First-principles data

[r2SCAN] ordered W0.5Mo0.5I2(100) surface (#36): surface energy = 0.05 J/m²